{"formula": "Mg2Zn8Se2Te3S5", "sg": "Pm, No. 6", "xc": "PBEsol+D3(BJ)", "remark": "doubtful: it includes the strain energy of another functional's geometry", "energy relative to the composition-weighted average of MgZn4SeTe4 and MgZn4SeS4 in their R3m forms [meV/atom]": 8.152}
{"formula": "Mg2Zn8Se2Te5S3", "sg": "Pm, No. 6", "xc": "PBEsol+D3(BJ)", "remark": "doubtful: it includes the strain energy of another functional's geometry", "energy relative to the composition-weighted average of MgZn4SeTe4 and MgZn4SeS4 in their R3m forms [meV/atom]": 14.33}